First-principles data

VWMoMn (F$\bar{4}$3m), neutral W$_{\mathrm{Mn}}$, 32-site supercell by PBEsol (remark: doubtful: the moment doesn't fit the electron count, so bands are partly filled on this k-mesh) -> net μ$_{spin}$ per cell 0.554 μB, largest single-site spin moment (m$_{max}$) 0.133 μB
BaPtGa2 (R-3m), (11-20) surface, 4.3 Å film by r2SCAN -> mean NN distance 2.702 angstrom, extent of the slab's atomic coordinates along the surface normal 2.877 angstrom, shortest interatomic distance 2.471 angstrom
Ba$_2$CaRuO$_6$ (Fm$\bar{3}$m), (110) slab, t$_{film}$ = 8.8 Å by vdW-DF2 (remark: not the ground state) -> magnetic moment 0.20 μ_B/atom
ScAuSn, (10-10) film, about 8 Å thick (on the ordered crystal's own axes), with Ag for the outermost Au by HSE06 -> vacuum work function 4.32 eV
SrZnSb$_2$ (I4/mmm), (100) slab, t$_{film}$ = 4.4 Å by r2SCAN -> calculated E$_{gap}$ 0.48 eV
HfTaNi$_6$ (P$\bar{6}$m2) by SOGGA -> near-Fermi-level density of states (DOS, window half-width ≈ 0.4 eV) 0.452 states/eV per atom
Pt$_2$SSe$_2$Te (P2$_1$), P$_{\mathrm{Se}}$ (next to 2 Pt and 1 Te), x_P = 6.25% by r²SCAN+rVV10 -> unit cell dimension a 5.698 angstrom, length of lattice vector b 8.518 angstrom, unit-cell edge length c 5.874 angstrom, average bond length at the dopant site (3 nearest neighbors) 2.342 angstrom, relative change in volume per atom -0.868 %
Mn3Co (Fm-3m), (110) surface, 4.0 Å film by HSE06 -> near-Fermi-level density of states (DOS, window half-width ≈ 0.2 eV) 0.426 states/eV per atom, near-E$_F$ spin polarization -31.00 %, largest single-site spin moment (m$_{max}$) 4.305 μB
Au$_2$Zn$_2$In (P4/mbm), (100) slab, t$_{film}$ = 7.8 Å by PBEsol -> vacuum work function 4.55 eV
AuHf (P4/nmm), (001) slab, t$_{film}$ = 18.8 Å by r2SCAN -> surface energy per unit area 2.51 J m⁻²
Fe$_2$Co$_2$Ni (R3m), (11$\bar{2}$0) slab, t$_{film}$ = 6.2 Å by AM05 -> magnetic moment 1.94 μ_B/atom
CaZn$_3$Ge$_2$ (C2/m), (100) slab, t$_{film}$ = 7.2 Å by vdW-DF3-opt2 -> vacuum work function 4.00 eV
La2Ag3InAl4 (P-4m2) by r²SCAN+rVV10+SOC -> near-Fermi-level density of states (DOS, window half-width ≈ 0.4 eV) 0.426 states/eV per atom
Sc$_5$PdNi$_4$ (P4/mmm), (110) slab, t$_{film}$ = 8.9 Å by HSE06 (remark: doubtful: it includes the strain energy of another functional's geometry) -> surface energy per unit area 1.27 J m⁻²
VPt3S4Se4, sheet by r2SCAN (remark: doubtful) -> valence band maximum below the vacuum level 5.70 eV
Mg$_3$Ir$_2$Cu (Cmmm) by r2SCAN -> ΔE$_f$ -0.32 eV per atom